Task: estimate the a collision-limit estimate on PBE0-D3(BJ) result for the gas-phase reaction Se(nPr)Cl → SeCl + nPr (remark: not checked against measurements).
Answer: log10 k∞ (s⁻¹), upper bound, 200 °C -9.2, log10 k∞ (s⁻¹), upper bound, 300 °C -4.3 and log10 k∞ (s⁻¹), upper bound, 400 °C -0.9

Task: estimate the a collision-limit estimate on PBE0-D3(BJ) result for the gas-phase reaction W(NtBu)2(OMe)2 → W(NtBu)2(OMe) + OMe (remark: not checked against measurements).
Answer: log10 k∞ (s⁻¹), upper bound, 200 °C -24.8, log10 k∞ (s⁻¹), upper bound, 300 °C -17.0 and log10 k∞ (s⁻¹), upper bound, 400 °C -11.5

Q: What does a collision-limit estimate on ωB97M(2)//PBE0-D3(BJ) give for the gas-phase reaction PMe2(NHMe) → PMe2 + NHMe (remark: not checked against measurements)?
A: The log10 k∞ (s⁻¹), upper bound, 200 °C is -16.3, the log10 k∞ (s⁻¹), upper bound, 300 °C is -10.2 and the log10 k∞ (s⁻¹), upper bound, 400 °C is -5.9.

Task: estimate the a collision-limit estimate on ωB97M(2)//PBE0-D3(BJ) result for the gas-phase reaction WF5Br → WF5 + Br (remark: not checked against measurements).
Answer: log10 k∞ (s⁻¹), upper bound, 200 °C -10.0, log10 k∞ (s⁻¹), upper bound, 300 °C -5.2 and log10 k∞ (s⁻¹), upper bound, 400 °C -1.8